DFT results

GdLiO4Si (Pnma), compare: structure | LDA against the same structure relaxed again | ΔE (LDA) relative to the lower-lying structure reported for this attempt 34 meV/atom
bixbyite alumina (Ia-3), compare: structure | LDA against the same structure relaxed again | ΔE (LDA) relative to the lower-lying structure reported for this attempt 40 meV/atom
ErNiSn (P63mc), compare: structure | LDA against the same structure relaxed again | ΔE (LDA) relative to the lower-lying structure reported for this attempt 53 meV/atom